rVV10 predicts that Te2O3F2 (P-1) has a frequency of the lowest Γ-point optical mode (negative values denote imaginary frequencies) of 69.70 cm⁻¹. DFT (PBEsol) predicts that Li2SiF6 (P-31m) (on the lattice of Li2TiF6) has a mean clamped-ion dielectric constant of 2.021, a long-wavelength index of refraction (isotropic average) of 1.422 and a birefringence n∥ − n⊥ relative to the optic axis of 0.006. PBEsol+SOC predicts that NiPd₂V (P4/mmm) (with the lattice vectors of VPd₂Au) has a N(E) within ~0.2 eV of EF of 1.653 states/eV per atom and a maximum spin magnetic moment on a single atom of 0.006 Bohr magnetons. DFT (r2SCAN) predicts that Ga₂PSb (R3m) (under biaxial strain of +2.4% in the (0001) plane, other dimensions fixed) has a frequency of the lowest Γ-point optical mode (negative values denote imaginary frequencies) of 43.32 cm⁻¹. SevenNet-l3i5 (machine-learned potential) predicts that MgZn2Hg3Se4Te2 (Cm) has a bulk modulus B0 of 41 GPa. PET-OMAD-S (machine-learned potential) gives Ti3AlB4 (Pmmm) (remark: without LO-TO splitting) a maximum zone-center phonon frequency (no LO-TO splitting) of 857 cm⁻¹. DFT (PBEsol) gives Hf₃Sr₂S₈ (C2/m) (remark: doubtful) an electron band mass of 0.64 m_0. WC gives BaCaAgBi (F-43m) a V/N of 31.4 A^3/atom. hybrid DFT (HSE06) gives CuPdHfSi₂ (I-4m2) a N(E) within ~0.2 eV of EF of 0.200 states/eV per atom, a Hill shear modulus of 73.74 GPa, a modulus of elasticity (Hill average) of 192.9 GPa, an elastic stiffness c11 of 223.2 GPa, an elastic stiffness c12 of 135.0 GPa and an elastic stiffness c13 of 131.2 GPa. DFT (r2SCAN) gives Zn₂RuSc (I4/mmm) (with the lattice vectors of YRuZn₂) a 300 K lattice-scattering resistivity in the basal plane of 20.43 μΩ·cm, a ρph(300 K) along c of 37.94 μΩ·cm, an electron-phonon interaction constant lambda of 0.441 and a 300 K electron mean free path of 5.653 nm. SCAN gives Hf2NbTe6 (P-31m) (remark: doubtful: it includes the strain energy of another functional's geometry) an enthalpy of formation of -0.69 eV per atom. DFT (LDA) predicts that CdAlAsS (R3m) has a V/N of 22.8 A^3/atom. DFT (r2SCAN) predicts that Cu₃AuPd₂ (P4/mmm) has a ρ0λ along c of 14.42 10⁻¹⁶ Ω m². DFT (r2SCAN) predicts that W₂InLuO₈ (P-3m1) has a V/N of 18.9 A^3/atom. hybrid DFT (HSE06) gives Al₅CoNbTi (P4/mmm) a N(E) within ~0.2 eV of EF of 0.384 states/eV per atom. DFT (PBEsol) gives SnSc₃Te₂ (Immm) (remark: without LO-TO splitting) a maximum zone-center phonon frequency (no LO-TO splitting) of 222 cm⁻¹.